Calculated properties

non-crystalline Al₂O₃ with 7.2 surface OH groups per square nanometer, reaction C5H9O2* + H* → tBuCOOH at a full inhibitor layer of pivalic acid (bound by tBuCOOH + OH* → C5H9O2* + H2O; 3.6 per nm²), A = 1.11 nm² per cell / transition-state theory on r2SCAN+rVV10 (remark: this method missed its lab check on layers' densities and losses; one patch of a glass that a learned potential made; the slab has a lower form) / log10(k_des/s⁻¹) of the gaseous product at 250 °C 8.3
amorphous SiO2 with 4.1 OH per nm², reaction [CH3O3S]* + MoO2Cl2 → Cl* + [CH3O3S]MoO2Cl at a full inhibitor layer of methanesulfonic acid (bound by MeSO3H + OH* → CH3SO3* + H2O; 3.4 per nm²), 1.45 nm² cell, gas at 10 Pa / transition-state theory on optB88-vdW//r2SCAN+rVV10 (remark: not checked against measurements; one patch of a glass that a learned potential made; the slab has a lower form; with estimated vibrations) / log10(k_des/s⁻¹) of the gaseous product at 400 °C 13.1
NH₂/NH-terminated amorphous Si₃N₄ (4.3 NH₂/nm², 4.3 NH/nm²), reaction N-H* + SiH4 → N-SiH3* + H2, 1.16 nm² supercell, gas pressure 10 Pa / transition-state theory on rev-vdW-DF2//r2SCAN+rVV10 (remark: not checked against measurements; its edge-sharing tetrahedra may be unusually reactive; one patch of a glass that a learned potential made; the slab has a lower form) / log10(k_des/s⁻¹) of the gaseous product at 250 °C 12.6